Relaxed structures from a DFT study of the ligand transfer F* + Hhfac → hfac* + HF, which hands hfac to a top Zr atom (originally bonded to 6 F) on β-ZrF4(-111)

They can include metastable forms and reference structures, such as a clean host or a free molecule. Learned potentials proposed many of the starting structures, and made any amorphous part.

A slab (C5F114H2O2Zr27), relaxed in r2SCAN+rVV10 with the first 40 atoms held:
150
Lattice="12.5928 0 0 -5.6259 14.2797 0 0 0 27.5" pbc="T T F"
F 6.562 5.092 6
F 6.148 13.282 6.017
F -0.37 8.184 6.238
F 1.135 10.67 6.421
F 6.27 8.835 6.526
F -0.159 4.394 6.559
F 0.443 13.901 6.705
F 3.51 0.959 6.776
F 0.489 1.557 6.794
F 4.364 11.042 6.801
F -3.847 11.376 6.829
F 8.179 2.036 6.931
F 2.119 6.652 6.933
F -2.265 6.295 7.135
F 5.268 2.695 7.272
Zr 12.093 0.12 7.498
Zr 0.02 9.569 7.461
F -1.667 10.677 7.642
F 10.385 1.208 7.726
Zr 5.885 4.556 7.659
F 4.163 5.598 7.713
Zr 5.387 9.849 7.846
Zr 4.942 0.502 7.925
Zr -1.109 5.087 8.024
F 9.955 3.728 8.215
F 3.912 8.376 8.154
F -2.123 13.208 8.306
F -4.617 13.315 8.34
F 6.993 10.913 8.529
F 7.528 3.866 8.616
F 1.436 8.527 8.563
Zr -3.421 11.593 8.655
F 5.202 13.104 8.728
Zr 8.681 2.07 8.759
F 0.542 6.084 8.799
Zr 2.582 6.747 8.757
F -1.248 8.412 8.835
F 6.688 1.378 8.873
F 6.454 6.139 8.859
F 0.396 10.797 9.154
F 6.265 8.595 9.345
F -0.304 3.627 9.392
F -3.404 9.606 9.401
F 8.806 0.093 9.458
F -0.163 0.974 9.478
F 3.998 1.601 9.509
F 4.391 10.837 9.527
F 0.051 13.404 9.453
F 5.012 4.012 9.558
F 2.638 4.795 9.659
F -1.971 6.074 9.754
F 4.326 6.811 10.078
F 8.285 7.275 10.142
F 10.347 2.147 10.189
F -1.77 11.542 10.177
F 2.141 12.142 10.188
F 1.697 2.552 10.44
Zr -2.418 7.987 10.421
Zr 4.068 12.694 10.378
F -4.286 12.028 10.611
Zr 3.617 3.182 10.744
Zr 6.236 7.138 10.729
F 7.933 2.632 10.808
F 1.87 7.264 10.822
Zr 0.129 11.911 10.835
Zr -0.33 2.316 10.992
F 5.953 12.776 11.112
F 6.798 5.17 11.232
F -0.488 7.873 11.151
F 0.772 9.94 11.445
F 5.582 2.852 11.612
F 5.628 8.977 11.614
F -0.856 4.256 11.731
F -2.538 9.365 11.839
F -0.47 13.772 11.821
F 0.298 0.469 11.862
F 3.72 14.068 11.899
F 4.019 11.333 11.978
F 3.494 1.664 12.08
F 9.218 4.301 12.138
F 3.48 4.616 12.141
F -2.536 6.703 12.136
F 3.104 8.959 12.217
F -3.085 13.589 12.282
F 5.027 6.657 12.441
F 7.461 7.392 12.409
F 10.855 1.929 12.541
Zr 7.275 3.616 12.486
Zr 1.067 8.182 12.502
F -1.02 11.433 12.544
F 1.434 12.117 12.5
Zr -5.032 12.772 12.487
F 0.848 2.718 12.755
F -3.773 11.186 13.097
F 6.297 11.168 13.121
F -0.117 6.527 13.208
Zr -1.766 5.139 13.347
Zr 4.726 9.75 13.278
F 8.149 2 13.404
F 2.35 6.733 13.41
Zr 4.125 0.067 13.487
F -0.744 8.899 13.567
F 5.569 13.582 13.594
F 5.529 4.21 13.663
F 7.756 5.18 13.84
Zr 9.864 0.715 13.88
F 5.265 1.529 13.99
Zr 4.042 5.676 14.039
F 1.549 9.675 13.957
Zr -2.121 10.395 14.002
F 9.12 8.752 14.129
F 6.479 8.895 14.203
F 2.543 1.221 14.302
F -4.708 13.315 14.293
F 2.86 13.49 14.279
F 10.051 3.713 14.406
F 2.739 3.959 14.405
F -0.138 4.322 14.393
F 4.094 8.276 14.414
F 0.247 13.38 14.37
Zr 7.766 7.231 14.503
F 3.592 10.999 14.454
F -2.147 12.689 14.484
F 9.774 6.37 14.64
Zr 1.561 11.773 14.561
F -0.601 1.59 14.768
F 5.87 6.44 14.837
Zr 1.12 2.647 14.864
F -0.286 10.971 14.984
F 9.604 1.109 15.7
F 3.567 5.908 15.84
F -2.691 10.466 15.81
F 5.797 10.928 16.09
H 12.238 0.155 16.337
F 4.115 0.623 16.252
F 7.867 7.48 16.361
F 1.879 11.954 16.407
O 1.311 0.889 16.481
F 1.098 3.515 16.536
O 6.137 13.596 16.551
C -3.694 14.187 16.941
C 6.992 12.724 16.994
C 6.339 11.371 17.241
C -4.27 12.934 17.227
C 3.425 0.095 17.292
H -3.659 12.12 17.581
F -1.609 13.234 17.627
F 7.216 10.469 17.662
F 5.361 11.482 18.139
F 3.528 0.953 18.307

A slab (C5F114H2O2Zr27), relaxed in r2SCAN+rVV10 with the first 40 atoms held:
150
Lattice="12.5928 0 0 -5.6259 14.2797 0 0 0 27.5" pbc="T T F"
F 6.562 5.092 6
F 6.148 13.282 6.017
F -0.37 8.184 6.238
F 1.135 10.67 6.421
F 6.27 8.835 6.526
F -0.159 4.394 6.559
F 0.443 13.901 6.705
F 3.51 0.959 6.776
F 0.489 1.557 6.794
F 4.364 11.042 6.801
F -3.847 11.376 6.829
F 8.179 2.036 6.931
F 2.119 6.652 6.933
F -2.265 6.295 7.135
F 5.268 2.695 7.272
Zr 12.093 0.12 7.498
Zr 0.02 9.569 7.461
F -1.667 10.677 7.642
F 10.385 1.208 7.726
Zr 5.885 4.556 7.659
F 4.163 5.598 7.713
Zr 5.387 9.849 7.846
Zr 4.942 0.502 7.925
Zr -1.109 5.087 8.024
F 9.955 3.728 8.215
F 3.912 8.376 8.154
F -2.123 13.208 8.306
F -4.617 13.315 8.34
F 6.993 10.913 8.529
F 7.528 3.866 8.616
F 1.436 8.527 8.563
Zr -3.421 11.593 8.655
F 5.202 13.104 8.728
Zr 8.681 2.07 8.759
F 0.542 6.084 8.799
Zr 2.582 6.747 8.757
F -1.248 8.412 8.835
F 6.688 1.378 8.873
F 6.454 6.139 8.859
F 0.396 10.797 9.154
F 6.268 8.588 9.334
F -0.283 3.613 9.367
F -3.41 9.605 9.405
F 8.824 0.102 9.48
F -0.187 0.93 9.486
F 4.03 1.58 9.55
F 4.407 10.832 9.54
F 0.038 13.438 9.501
F 4.991 4.007 9.55
F 2.625 4.792 9.669
F -1.965 6.074 9.758
F 4.331 6.814 10.077
F 8.287 7.266 10.135
F 10.347 2.166 10.175
F -1.764 11.539 10.168
F 2.156 12.154 10.173
F 1.714 2.488 10.372
Zr -2.422 7.99 10.405
Zr 4.087 12.69 10.39
F -4.262 12.075 10.628
Zr 6.246 7.131 10.723
F 7.927 2.622 10.822
Zr 3.603 3.177 10.759
F 1.867 7.237 10.801
Zr 0.141 11.915 10.838
Zr -0.324 2.302 10.956
F -0.49 7.916 11.128
F 5.967 12.771 11.138
F 6.792 5.159 11.243
F 0.892 9.924 11.397
F 5.572 2.859 11.597
F 5.691 8.991 11.61
F -0.9 4.245 11.701
F -2.551 9.339 11.848
F 0.323 0.49 11.888
F -0.556 13.689 11.923
F 3.749 14.056 11.914
F 4.017 11.313 11.997
F 9.188 4.321 12.133
F 3.487 4.635 12.141
F -2.557 6.717 12.124
F 3.467 1.722 12.175
F 3.165 8.908 12.177
F 5.043 6.679 12.427
F 7.465 7.364 12.419
F -3.096 13.645 12.383
F 10.878 1.913 12.514
Zr 7.251 3.595 12.501
Zr 1.084 8.185 12.464
F -0.931 11.258 12.483
F 1.47 12.124 12.488
Zr -5.011 12.775 12.539
F 0.875 2.841 12.639
F -0.126 6.476 13.106
F -3.788 11.137 13.062
F 6.285 11.158 13.147
Zr -1.787 5.16 13.297
Zr 4.743 9.722 13.264
F 8.195 2.009 13.418
F 2.313 6.729 13.403
Zr 4.113 0.1 13.625
F -0.693 8.839 13.554
F 5.635 13.589 13.604
F 5.503 4.241 13.658
Zr 9.907 0.712 13.882
F 5.393 1.522 13.859
F 7.76 5.147 13.875
F 1.624 9.656 13.911
Zr 4.053 5.759 14.041
Zr -2.099 10.343 13.957
F 9.101 8.73 14.111
F 6.466 8.885 14.231
F -2.097 12.466 14.338
F 2.921 13.471 14.283
F 2.413 1.255 14.369
F 10.127 3.685 14.357
F 2.71 4.065 14.415
F 4.105 8.172 14.361
F -4.657 13.234 14.372
F 0.274 13.329 14.358
F -0.121 4.425 14.492
Zr 7.776 7.212 14.512
F 3.657 10.947 14.511
Zr 1.606 11.749 14.538
F 9.785 6.356 14.633
F -0.508 1.603 14.692
Zr 1.096 2.776 14.735
F 5.89 6.434 14.861
F -0.203 10.913 14.946
F 9.694 1.095 15.705
F -2.513 10.297 15.81
O 4.005 0.139 15.878
F 3.578 5.946 15.852
H -3.215 13.265 16.13
F 6.771 0.703 16.263
F 7.902 7.449 16.37
F 1.845 12 16.396
F 1.308 2.801 16.611
O -3.54 12.739 16.89
C -0.997 14.175 16.936
C 5.869 0.769 17.235
F 5.455 2.04 17.34
C -2.64 12.617 17.812
C -1.418 13.243 17.898
F 6.453 0.42 18.383
F -3.716 10.63 18.481
H -0.805 13.058 18.764
C -3.14 11.727 18.95
F -4.044 12.412 19.667
F -2.14 11.378 19.763

A slab (C5F114H2O2Zr27), relaxed in r2SCAN+rVV10 with the first 40 atoms held:
150
Lattice="12.5928 0 0 -5.6259 14.2797 0 0 0 27.5" pbc="T T F"
F 6.562 5.092 6
F 6.148 13.282 6.017
F -0.37 8.184 6.238
F 1.135 10.67 6.421
F 6.27 8.835 6.526
F -0.159 4.394 6.559
F 0.443 13.901 6.705
F 3.51 0.959 6.776
F 0.489 1.557 6.794
F 4.364 11.042 6.801
F -3.847 11.376 6.829
F 8.179 2.036 6.931
F 2.119 6.652 6.933
F -2.265 6.295 7.135
F 5.268 2.695 7.272
Zr 12.093 0.12 7.498
Zr 0.02 9.569 7.461
F -1.667 10.677 7.642
F 10.385 1.208 7.726
Zr 5.885 4.556 7.659
F 4.163 5.598 7.713
Zr 5.387 9.849 7.846
Zr 4.942 0.502 7.925
Zr -1.109 5.087 8.024
F 9.955 3.728 8.215
F 3.912 8.376 8.154
F -2.123 13.208 8.306
F -4.617 13.315 8.34
F 6.993 10.913 8.529
F 7.528 3.866 8.616
F 1.436 8.527 8.563
Zr -3.421 11.593 8.655
F 5.202 13.104 8.728
Zr 8.681 2.07 8.759
F 0.542 6.084 8.799
Zr 2.582 6.747 8.757
F -1.248 8.412 8.835
F 6.688 1.378 8.873
F 6.454 6.139 8.859
F 0.396 10.797 9.154
F 6.27 8.587 9.333
F -0.287 3.616 9.373
F -3.41 9.604 9.403
F 8.823 0.102 9.48
F -0.187 0.933 9.486
F 4.027 1.584 9.544
F 4.991 4.009 9.55
F 4.405 10.833 9.538
F 0.037 13.437 9.502
F 2.625 4.793 9.667
F -1.966 6.072 9.759
F 4.331 6.814 10.076
F 8.287 7.265 10.136
F 10.347 2.164 10.178
F -1.764 11.539 10.169
F 2.154 12.153 10.178
F 1.711 2.494 10.377
Zr -2.423 7.989 10.405
Zr 4.086 12.689 10.389
F -4.264 12.075 10.623
Zr 6.246 7.132 10.722
F 7.927 2.623 10.82
Zr 3.603 3.179 10.757
F 1.868 7.24 10.804
Zr 0.141 11.913 10.84
Zr -0.325 2.301 10.958
F -0.492 7.902 11.132
F 5.964 12.783 11.139
F 6.795 5.161 11.24
F 0.876 9.921 11.4
F 5.572 2.861 11.594
F 5.684 8.989 11.606
F -0.895 4.241 11.713
F -2.547 9.339 11.843
F 0.329 0.492 11.888
F -0.538 13.693 11.926
F 3.737 14.055 11.916
F 4.021 11.313 11.991
F 9.189 4.317 12.132
F 3.487 4.636 12.14
F -2.561 6.714 12.128
F 3.472 1.717 12.165
F 3.156 8.914 12.184
F 5.044 6.676 12.424
F 7.463 7.368 12.42
F -3.089 13.642 12.378
F 10.88 1.907 12.518
Zr 7.25 3.597 12.498
Zr 1.079 8.184 12.47
F -0.94 11.274 12.489
F 1.465 12.115 12.496
Zr -5.011 12.777 12.538
F 0.876 2.835 12.646
F -0.13 6.471 13.12
F -3.783 11.14 13.054
F 6.285 11.157 13.139
Zr -1.791 5.16 13.302
Zr 4.742 9.722 13.263
F 8.188 2.008 13.415
F 2.309 6.73 13.407
Zr 4.118 0.096 13.616
F -0.701 8.84 13.556
F 5.628 13.593 13.606
F 5.503 4.245 13.653
Zr 9.894 0.708 13.879
F 5.397 1.52 13.85
F 7.762 5.149 13.872
F 1.61 9.654 13.918
Zr 4.054 5.764 14.043
Zr -2.105 10.348 13.96
F 9.107 8.724 14.105
F 6.466 8.887 14.232
F 2.918 13.465 14.29
F 2.427 1.266 14.358
F 10.121 3.682 14.359
F 2.686 4.087 14.406
F 4.109 8.159 14.356
F -2.099 12.487 14.353
F -4.664 13.228 14.366
F 0.29 13.346 14.392
F -0.127 4.42 14.516
Zr 7.776 7.214 14.513
F 3.654 10.941 14.499
F 9.785 6.353 14.642
Zr 1.594 11.749 14.552
F -0.508 1.61 14.708
Zr 1.096 2.775 14.734
F 5.894 6.432 14.863
F -0.221 10.915 14.954
F 9.675 1.1 15.701
F -2.58 10.347 15.794
O 4.017 0.132 15.881
F 3.592 5.933 15.86
F 4.611 2.901 16.215
H -2.851 13.065 16.299
F 7.901 7.458 16.37
F 1.9 11.938 16.402
F 6.309 1.588 16.548
F 1.4 2.713 16.607
C 4.156 0.723 16.971
C 5.107 1.934 17.003
O -3.374 12.836 17.101
C 3.474 0.341 18.139
C -3.059 13.589 18.107
F 5.242 2.428 18.235
H 3.627 0.88 19.059
F -5.166 13.393 19.11
C -3.866 13.203 19.344
F -3.669 11.916 19.634
F -3.513 13.937 20.402

A slab (C5F113HO2Zr27), relaxed in r2SCAN+rVV10 with the first 40 atoms held:
148
Lattice="12.5928 0 0 -5.6259 14.2797 0 0 0 27.5" pbc="T T F"
F 6.562 5.092 6
F 6.148 13.282 6.017
F -0.37 8.184 6.238
F 1.135 10.67 6.421
F 6.27 8.835 6.526
F -0.159 4.394 6.559
F 0.443 13.901 6.705
F 3.51 0.959 6.776
F 0.489 1.557 6.794
F 4.364 11.042 6.801
F -3.847 11.376 6.829
F 8.179 2.036 6.931
F 2.119 6.652 6.933
F -2.265 6.295 7.135
F 5.268 2.695 7.272
Zr 12.093 0.12 7.498
Zr 0.02 9.569 7.461
F -1.667 10.677 7.642
F 10.385 1.208 7.726
Zr 5.885 4.556 7.659
F 4.163 5.598 7.713
Zr 5.387 9.849 7.846
Zr 4.942 0.502 7.925
Zr -1.109 5.087 8.024
F 9.955 3.728 8.215
F 3.912 8.376 8.154
F -2.123 13.208 8.306
F -4.617 13.315 8.34
F 6.993 10.913 8.529
F 7.528 3.866 8.616
F 1.436 8.527 8.563
Zr -3.421 11.593 8.655
F 5.202 13.104 8.728
Zr 8.681 2.07 8.759
F 0.542 6.084 8.799
Zr 2.582 6.747 8.757
F -1.248 8.412 8.835
F 6.688 1.378 8.873
F 6.454 6.139 8.859
F 0.396 10.797 9.154
F 6.286 8.603 9.328
F -0.312 3.615 9.392
F -3.411 9.599 9.383
F 8.809 0.09 9.452
F -0.168 0.975 9.482
F 4.011 1.604 9.519
F 4.383 10.829 9.524
F 0.043 13.413 9.468
F 5.021 4.006 9.569
F 2.643 4.795 9.661
F -1.969 6.068 9.753
F 4.331 6.823 10.073
F 8.287 7.261 10.117
F 10.349 2.128 10.24
F -1.774 11.542 10.178
F 2.132 12.144 10.185
F 1.705 2.546 10.425
Zr -2.426 7.989 10.407
Zr 4.061 12.681 10.365
F -4.31 12.02 10.596
Zr 6.248 7.153 10.71
F 7.926 2.63 10.793
Zr 3.618 3.185 10.756
F 1.865 7.258 10.817
Zr 0.122 11.912 10.841
Zr -0.318 2.31 11.007
F -0.497 7.859 11.139
F 5.922 12.807 11.133
F 6.814 5.182 11.205
F 0.766 9.929 11.441
F 5.59 2.833 11.64
F 5.612 8.995 11.584
F -0.853 4.241 11.724
F -2.535 9.366 11.812
F -0.477 13.776 11.849
F 0.301 0.478 11.872
F 3.658 14.052 11.892
F 4.003 11.321 11.973
F 3.505 1.673 12.103
F 9.236 4.271 12.099
F 3.528 4.647 12.127
F -2.572 6.705 12.12
F 3.09 8.948 12.214
F -3.106 13.575 12.26
F 5.067 6.67 12.417
F 7.459 7.442 12.39
Zr 7.278 3.645 12.464
Zr 1.042 8.171 12.497
F -1.009 11.423 12.542
F 1.439 12.097 12.504
Zr 7.55 12.768 12.505
F 10.905 1.92 12.641
F 0.93 2.737 12.746
F -3.788 11.165 13.058
F 6.258 11.162 13.114
F -0.147 6.539 13.199
Zr -1.801 5.147 13.323
Zr 4.714 9.732 13.26
F 8.094 2 13.396
F 2.32 6.697 13.399
Zr 4.067 0.044 13.503
F 5.571 4.252 13.644
F -0.758 8.908 13.551
F 5.559 13.626 13.61
Zr 9.775 0.675 13.834
F 7.801 5.231 13.781
Zr 4.08 5.762 14.032
F 1.545 9.645 13.964
Zr -2.138 10.407 14.005
F 9.096 8.775 14.086
F 5.082 1.5 14.223
F 6.446 8.909 14.22
F 2.442 1.141 14.274
F -0.167 4.321 14.289
F 4.104 8.15 14.341
F -4.729 13.235 14.31
F 2.825 13.451 14.298
F 10.001 3.769 14.424
F 2.892 4.001 14.4
F 0.228 13.353 14.376
Zr 7.79 7.256 14.492
F 3.605 10.943 14.472
F -2.164 12.635 14.459
F 9.796 6.415 14.635
Zr 1.53 11.736 14.568
Zr 1.209 2.778 14.844
F 5.913 6.437 14.852
F -0.354 1.666 14.983
F -0.293 10.947 14.998
F 9.667 1.117 15.649
F -2.661 10.396 15.814
F 3.604 5.94 15.86
F 7.895 7.484 16.349
O 1.071 4.285 16.379
F 1.902 11.883 16.404
O 2.114 1.917 16.578
F 1.158 6.829 17.062
C 1.77 4.561 17.392
F 4.451 0.812 17.476
C 2.721 2.39 17.585
C 2.663 3.702 18.026
C 1.494 5.946 17.998
C 3.56 1.344 18.324
F 2.551 6.406 18.669
F 2.778 0.363 18.779
H 3.229 4.027 18.883
F 0.466 5.836 18.858
F 4.226 1.872 19.355
